Crystal & System & Functional & Remark & Result \\
\hline
SiHI$_{2}$–H bond-breaking step SiH$_{2}$I$_{2}$* → SiHI$_{2}$* + H* on Si-terminated Mo$_{3}$Si(110) with 3.0 CO nm⁻² preadsorbed & cell cross-section 1.35 nm^2 & rev-vdW-DF2 & this method missed its lab check on clean surfaces' barriers; it may split as it lands & E$_{TS}$ − E$_{IS}$, with the adsorbed reactant as initial state 0.12 eV \\
the reaction Si2Cl6* → SiCl2SiCl3* + Cl* on Co/Si-terminated CoSi(100) precovered with 1.9 (EtCp) per nm² & 1.56 nm² cell & RPBE//rev-vdW-DF2 & the reactant is unbound in this method, so this means little & E$_{TS}$ − E$_{IS}$, with the adsorbed reactant as initial state 0.06 eV \\
reaction Ru(EtCp)(dmpd)* → Ru(dmpd)* + (EtCp)* on Ru(10-15) precovered with 5.9 O per nm² & 1.69 nm² cell, dmpd: 2,4-dimethylpentadienyl & r2SCAN+rVV10//rev-vdW-DF2 & the same calculation in rev-vdW-DF2 missed its lab check on clean surfaces' barriers; the layer rearranges into a higher form than its reference, and a lower one may exist; the barrier may be far too high, as the path may not begin at the reactant's lowest pose; the search may have missed a lower arrangement of the layer & E$_{TS}$ − E$_{IS}$, with the adsorbed reactant as initial state 2.63 eV \\
tmeda* → CH$_{3}$N(CH$_{3}$)CH$_{2}$CHN(CH$_{3}$)CH$_{3}$* + H* on Co/Si-terminated CoSi$_{2}$(110) & tmeda: tetramethylethylenediamine & optB88-vdW//rev-vdW-DF2 & the same calculation in rev-vdW-DF2 missed its lab check & E$_{TS}$ − E$_{IS}$, with the adsorbed reactant as initial state 0.99 eV; E$_{TS}$ − E(gas-phase reactant) -0.63 eV \\
the reaction RuCl(CO)3* → RuCl(CO)2* + CO* on Al/Ru-terminated RuAl(110) & - & RPBE//rev-vdW-DF2 & the top lies below the separated reactants or products & E$_{TS}$ − E$_{IS}$, with the adsorbed reactant as initial state -0.05 eV \\
reaction Ni(EtCp)2* → Ni(cyclo[C(CHCH3)CHCHCHCH])(EtCp)* + H* on Al/Ni-terminated NiAl(110) precovered with 1.8 CH3CH(CH2)CH3 per nm² & cell cross-section 1.64 nm^2 & optB88-vdW//rev-vdW-DF2 & the same calculation in rev-vdW-DF2 missed its lab check on clean surfaces' barriers & E$_{TS}$ − E$_{IS}$, with the adsorbed reactant as initial state 0.81 eV \\
surface decomposition of SiF$_{4}$* to SiF$_{3}$* + F* on the Si termination of Mo$_{5}$Si$_{3}$(110) & - & r2SCAN+rVV10//rev-vdW-DF2 & the same calculation in rev-vdW-DF2 missed its lab check & E$_{TS}$ − E$_{IS}$, with the adsorbed reactant as initial state 0.85 eV; E$_{TS}$ − E(gas-phase reactant) 0.57 eV \\
N$_{2}$H$_{4}$* → 2 NH$_{2}$* on F-precovered Mo(321) (10.8 F/nm²) & cell cross-section 1.11 nm^2 & optB88-vdW//rev-vdW-DF2 & the same calculation in rev-vdW-DF2 missed its lab check on clean surfaces' barriers; the layer rearranges into a higher form than its reference, and a lower one may exist & E$_{TS}$ − E$_{IS}$, with the adsorbed reactant as initial state 0.74 eV \\
the reaction MoH2Cp2* → MoH2(Cp)* + (Cp)* on Si-terminated tetragonal MoSi2(112) precovered with 7.3 H per nm² & 1.65 nm² cell & rev-vdW-DF2 & this method missed its lab check on clean surfaces' barriers; the surface itself rearranges; the layer rearranges into a higher form than its reference, and a lower one may exist; DFT didn't follow the whole path & E$_{TS}$ − E$_{IS}$, with the adsorbed reactant as initial state 2.26 eV; E$_{TS}$ − E(gas-phase reactant) 0.85 eV \\
the reaction Ni(CO)4* → Ni(CO)3* + CO* on Ni-terminated δ-Ni2Si(100) (axes b < a < c) precovered with 5.7 CH3 per nm² & 1.05 nm² cell & rev-vdW-DF2 & this method missed its lab check on clean surfaces' barriers; the layer rearranges into a higher form than its reference, and a lower one may exist; it may split as it lands; the saddle is mainly another motion than the bond's breaking & E$_{TS}$ − E$_{IS}$, with the adsorbed reactant as initial state 0.37 eV \\
reaction Rh(hfac)(CO)2* → Rh(hfac)(CO)* + CO* on Rh(211) precovered with 1.1 hfac per nm² & 1.78 nm² cell, hfac: hexafluoroacetylacetonate & RPBE//rev-vdW-DF2 & the reactant is unbound in this method, so this means little & E$_{TS}$ − E$_{IS}$, with the adsorbed reactant as initial state 0.10 eV \\
surface reaction Co(PF$_{3}$)$_{4}$_ads → Co(PF$_{3}$)$_{3}$_ads + PF$_{3}$_ads over Co(0001) & - & rev-vdW-DF2 & this method missed its lab check & E$_{TS}$ − E$_{IS}$, with the adsorbed reactant as initial state 0.55 eV \\